DFT results

bare ZrO2(001) (monoclinic, rearranged, 2.8 HBr adsorbed per nm²), A = 1.07 nm² per surface cell / r²SCAN+rVV10 (remark: a rebuilt layer, which a real surface needn't reach; from a provisional projection) / mean Br-Zr ICOHP for added Br bonded to 2 Zr -2.61 eV / ICOBI-derived mean bond order of Br–Zr bonds formed by added Br having 2 Zr in the first coordination shell 0.46